First-principles data

When LaB₂ [P6/mmm] ((112̄0) biaxial strain, ε = +1.5%) is calculated with DFT-PBEsol (remark: doubtful), the energy difference ΔE with respect to the unstrained lattice is 5.224 meV per atom.